Simulation summary

r²SCAN ΔSCF gives an O atom (neighbours Zn at 1.96 Å (which has 4 O), Zn at 2.02 Å (4 O), Zn at 2.09 Å (4 O), In at 2.20 Å (6 O)) in a-InGaZnO$_{4}$ model prepared by cooling at 3 K/ps (defect-free, melt-quenched sample 7) (remark: not checked against measurements; a learned potential made the glass) an oxygen 1s core-level binding energy minus its mean value in the film without defects of -0.10 eV.

r²SCAN ΔSCF on HSE06 geometries predicts that an O atom (bonded to 2 Si at 1.65 to 1.66 Å with an angle of 139°; 2.6 Å from the defect's centre; 2.9 Å into the amorphous SiO2 from the Si/SiO2 interface at the channel's upper face) at an O vacancy (charge 0; 2.2 Å into the amorphous SiO2 from the Si/SiO2 interface at the channel's upper face) in a stack of HfO$_{2}$ on SiO$_{2}$/Si(001) (remark: atoms' shifts narrowly missed their lab check; one small model of the interface) has an O 1s CLS vs. the same atom with the defect absent of -0.38 eV.